hcp Ru (P63/mmc), interstitial H, in the lowest form on its migration path by RPBE (remark: the same calculation in PBEsol missed its lab check) -> defect relaxation volume 2.3 Å³